Simulation summary

formula; symmetry; system; theory; remark; density of states within about 0.4 eV of the Fermi level [states/eV per atom]; spin polarisation near the Fermi level [%]
Ba3CaRh2O9; P-3m1; C_O (next to 1 Rh), 1 in 18; hybrid DFT (HSE06); doubtful: the cells may be in different spin or electronic states, so their differences needn't come from the stated change; 0.026; -78.74